DFT results

r2SCAN meta-GGA run on O vacancy in the vicinity of the a-Al2O3/a-ZrO2 interface, 5.2 Å into the amorphous Al2O3 from interface 1, total charge 0, reaction: the O vacancy + H2 → 2 H on its cations (remark: one path at one site in one model; not checked against measurements) finished: forward barrier = 0.51 eV, reverse barrier = 2.07 eV, reaction energy (final less initial state) = -1.56 eV
HISS run on near-interface C dangling bond with three Si neighbours in SiO2 on the polar 4H-SiC surfaces, 0.8 Å into the 4H-SiC from interface 2, the C face, (000-1), of 4H-SiC against SiO2, total charge 0, reaction: C-H + HF → C-F + H2 (remark: one path at one site in one model; not checked against measurements) finished: forward barrier = 5.39 eV, reverse barrier = 3.09 eV, reaction energy (final less initial state) = 2.30 eV